BLYP predicts that the (001) surface of WSi2O6 (space group C2/c) (4.8 Å film) has a work function Φ of 5.04 eV. PBEsol gives a (100)-oriented D022 Pd3V surface (space group #139) (3.8 Å film) (remark: not the ground state) a work function Φ of 4.98 eV. HSE12s predicts that a (101)-oriented Cu2Sc2Sn surface (space group #127) (4.7 Å film) has a work function Φ of 3.22 eV. vdW-DF2 predicts that a slab cut parallel to the (11-20) plane of FeO2Pt (about 8 Å thick (on the ordered crystal's own axes), with Cr for the outermost Fe) has a work function Φ of 4.36 eV. rev-vdW-DF2 predicts that a (110)-oriented NTiW surface (space group #109) (8.9 Å film) has a work function Φ of 3.75 eV. HSE06 predicts that a (010)-oriented AuCa6Zn5 surface (space group #65) (15.3 Å film) has a work function Φ of 3.17 eV. v2-sregTM gives a (100)-oriented Ga2HfZr2 surface (space group #127) (10.8 Å film) a work function Φ of 3.83 eV. PBEsol predicts that the (100) surface of Ti3Ga (space group Pmmn) (9.2 Å film) has a work function Φ of 4.39 eV.